At the r2SCAN+U level, Cd2MnSbO6 [C2/m, #12] shows a number of 5p electrons per antimony atom in filled states of 1.1, a DOS-weighted average of E − E_VBM over occupied Sb 5p states of -4.98 eV, a number of 2p electrons per oxygen atom in filled states of 5.2 and a DOS-weighted average of E − E_VBM over occupied O 2p states of -2.69 eV.